Simulation summary

| crystal | symmetry | method | remark | result | expt. |
|---|---|---|---|---|---|
| Mo3CuAl2 | Amm2, No. 38 | HSE06 | - | calculated band gap Eg 0.00 eV | - |
| wurtzite BP | P63mc, No. 186 | WC | - | calculated band gap Eg 0.90 eV | BP (zinc blende, F-43m): band gap = 2.0 eV |
| La4GeP | P4/mmm, No. 123 | HSE06 | - | calculated band gap Eg 0.00 eV | - |
| NbAl | P63/mmc, No. 194 | r2SCAN | - | average volume per atom 17.3 Å³/atom | - |
| Ta2Nb4MoW5 | I4/mmm, No. 139 | r²SCAN+SOC | - | average volume per atom 16.8 Å³/atom | - |
| TiGaAl | P-6m2 | MS1 | - | average volume per atom 15.8 Å³/atom | - |
| Ba4O3 | P-43m, No. 215 | AM05 | without LO-TO splitting | maximum zone-center phonon frequency (no LO-TO splitting) 346 cm-1 | - |
| ScWB2 | Amm2 | SevenNet-l3i5 (machine-learned potential) | without LO-TO splitting | maximum zone-center phonon frequency (no LO-TO splitting) 767 cm-1 | - |